TbNi2GeP [I4mm] / r²SCAN (remark: 4f moments left out) / magnetic moment per atom 0.0 μB per atom